Computed values

compound & symmetry & theory & mean distance from Mg to its 8 nearest neighbours [Å] \\
\hline
Ir$_4$MgCd$_2$Si & Amm2 & r2SCAN & 2.689 \\